Computed values

Calculations on neutral V_{Mg} (site 2 of 2) in Mg2CdZnO4 (P4/mmm) (vs. pure elements, 32 atoms/cell) with DFT-HSE06 (remark: doubtful: it includes the strain energy of another functional's geometry) yield an E_f of 8.5 eV. With PET-OMat-S (machine-learned potential), we obtain for Zr2Co3Si4 (Cmce) a volume of 14 Å^3/atom. With DFT-r2SCAN, we obtain for the Ti2FeCoSb2 (110) surface (I-42d) (film thickness 4.1 Å) (remark: doubtful: it includes the strain energy of another functional's geometry) a γ_surf of 1.7 J/m2. Calculations on Heusler MnCo2Sn with optB88-vdW yield a mean density of states in a window of roughly ±0.4 eV centred on EF of 0.436 states/eV per atom, a spin polarisation in the vicinity of the Fermi level of 47.39 % and a largest local magnetic moment (spin contribution) of 3.203 μB. Measurements on MnCo2Sn (Fm-3m) find an ordered moment of 3.6 μB (L2_1, for Mn). With DFT-PBEsol, we obtain for a neutral Cl vacancy (site 1 of 2) in Na2LiIrCl6 (R3) (40-atom cell, from the pure elements) an E_f of 2.9 eV. Calculations on the Co2PdNi (11-20) surface (P-6m2) (film thickness 6.4 Å) with DFT-HSE06 (remark: doubtful: the cells may be in different spin or electronic states, so their differences needn't come from the stated change) yield a mean density of states in a window of roughly ±0.2 eV centred on EF of 0.169 states/eV per atom, a spin polarisation in the vicinity of the Fermi level of 48.41 % and a largest local magnetic moment (spin contribution) of 2.269 μB. With r2SCAN+rVV10+SOC, we obtain for the Ta3Al (010) surface (Cmcm) (film thickness 14.2 Å) a calculated energy band gap of 0.0 eV. When bulk Ta3Al (phase not stated) is measured, the band gap is 0 eV (metallic, no gap). Calculations on Ni7LiCu4 (Pmm2) with MACE-MPA-0 (machine-learned potential) yield a bulk modulus B of 145 GPa. Calculations on the (001) face of Ba2GeO4 (barium orthogermanate) (I4/mmm) (film thickness 6.5 Å) with DFT-r2SCAN yield an EA of 0.7 eV. With DFT-r2SCAN, we obtain for Zr_{Ti} in TiGaAl (I41/amd) (sublattice concentration 1/8) a mean density of states in a window of roughly ±0.4 eV centred on EF of 0.402 states/eV per atom. Calculations on Mn substituting for V in TiVCl6 (C2/m) (1 in 4) with HSE03 yield a calculated widest gap in the density of states around EF of 1.082 eV, a calculated HOMO-LUMO energy gap ΔEHL of 1.082 eV, a total magnetization of the cell of 2 μB and a largest local magnetic moment (spin contribution) of 4.539 μB. With DFT-PBEsol, we obtain for neutral B_{i} in Sr2MnFeO6 (P4/mmm) (40 atoms per supercell) a mean density of states in a window of roughly ±0.4 eV centred on EF of 0.258 states/eV per atom, a spin polarisation in the vicinity of the Fermi level of -16.12 %, a total magnetization of the cell of 25.09 μB and a largest local magnetic moment (spin contribution) of 2.772 μB. Calculations on Al4GaSb3Se3 (Pmm2) with PET-OMat-S (machine-learned potential) yield a Voigt–Reuss–Hill shear modulus of 19.13 GPa, an E_Hill of 47.88 GPa, a highest Gamma-point phonon wavenumber of the calculated cell of 391.5 cm^-1, an enthalpy of mixing ΔH_mix from the Pmm2 end members Al5Sb3Se3 and Ga5Sb3Se3 of -21.54 meV per atom, a ν_VRH of 0.252 and a longitudinal acoustic velocity (polycrystalline average) of 3.782 km/s. Calculations on CrRu2Sn (R-3m) with revTPSS (remark: doubtful: the average over energy may be far from the value at the Fermi level itself, and can even change the other way) yield a mean density of states in a window of roughly ±0.4 eV centred on EF of 0.386 states/eV per atom. Calculations on CrAl3 (P63/mmc) with PBEsol+SOC yield a mean density of states in a window of roughly ±0.2 eV centred on EF of 0.491 states/eV per atom, a largest local magnetic moment (spin contribution) of 2.245 μB and a magnitude of the largest atomic orbital magnetic moment of 0.011 μB. With DFT-PBEsol, we obtain for neutral V_{Zr} in ZrAgZnSn (Pmmm) (vs. pure elements, 32 atoms/cell) an E_f of 2.4 eV. With r2SCAN+D3(BJ), we obtain for ScTeSe4 (C2/m) a formation energy of -0.7 eV atom⁻¹. With DFT-PBEsol, we obtain for As_{Nb} in WC-type niobium nitride (sublattice concentration 1/18) a mean density of states in a window of roughly ±0.4 eV centred on EF of 0.140 states/eV per atom. With HISS, we obtain for the LaNiRuGe2 (100) surface (I-4m2) (film thickness 8.1 Å) (remark: doubtful: the cells may differ in a second way, such as a distortion that only some of them made, so their differences needn't come from the stated change) a mean density of states in a window of roughly ±0.2 eV centred on EF of 0.247 states/eV per atom. Calculations on Au_{Pd} in SrPd4In (F-43m) (sublattice concentration 1/16) with DFT-r2SCAN yield a substitution energy of -0.2 eV. Calculations on ScSCl (Pmmn) with TPSS yield a hole effective mass (harmonic mean over directions) of 0.641 m_e. With DFT-HSE06, we obtain for In2Al3As3Sb2 (I-4m2) a calculated energy band gap of 1.3 eV. Calculations on Ti_{Nb} in Nb3S4 (P63/m) (sublattice concentration 1/12) with PET-OMat-S (machine-learned potential) yield a substitution energy of -0.7 eV. Calculations on neutral Ti_{Sr} in SrPbTi2O6 (C2/m) (40 atoms per supercell) with DFT-r2SCAN yield a mean outward NN displacement Δr around the defect of -0.298 Å and a largest atomic shift in the host crystal of 0.442 Å. Calculations on YCuSTe (R-3m) with MS-B86bl (remark: doubtful: it includes the strain energy of another functional's geometry) yield a formation energy of -1.1 eV atom⁻¹. With DFT-HSE06, we obtain for the K2BC3N3 (010) surface (Fdd2) (film thickness 13.3 Å) a calculated direct band gap of 3.190 eV. Calculations on La2AgP2O (C2/m) with MACE-MPA-0 (machine-learned potential) (remark: without LO-TO splitting) yield a maximum zone-center phonon frequency (no LO-TO splitting) of 429 cm^-1. With MACE-MPA-0 (machine-learned potential), we obtain for neutral V_{Ta} (site 2 of 3) in Ta3Mo3C4 (P4mm) (vs. pure elements, 40 atoms/cell) an E_f of 4.2 eV. With DFT-PBEsol, we obtain for Pt3Ni5Ge5Si3 (Cm) a mean density of states in a window of roughly ±0.4 eV centred on EF of 0.318 states/eV per atom. Calculations on the CaPtP (001) surface (P213) (film thickness 9.3 Å) with DFT-HSE06 (remark: doubtful: it includes the strain energy of another functional's geometry) yield a γ_surf of 1.0 J/m2. With DFT-HSE06, we obtain for the Hf6MoAl (100) surface (I4/mmm) (film thickness 4.5 Å) a mean density of states in a window of roughly ±0.2 eV centred on EF of 0.749 states/eV per atom. Calculations on RhZn2Ga (P4/mmm) with DFT-PBEsol yield a mean density of states in a window of roughly ±0.4 eV centred on EF of 0.397 states/eV per atom.